monoclinic HfO2(-111) fluorinated to 18.3 F atoms/nm², surface O atom (bonded to 3 Hf; 3.2 Å below the adsorbate-free surface's top heavy atom) beside intact adsorbed SiH(NMe2)3, coverage 0.76 × 10¹⁴ cm⁻²; HSE06 ΔSCF on r2SCAN+rVV10 geometries (remark: its lab check passed, but had no case like this; the surface is metastable, as it has a lower form; a bond of the surface opens); core-level O 1s binding energy (from the vacuum level of the adsorbate-free surface, calibrated to one measured line): 537.58 eV; core-level O 1s binding-energy shift (relative to the substrate's own line): -0.37 eV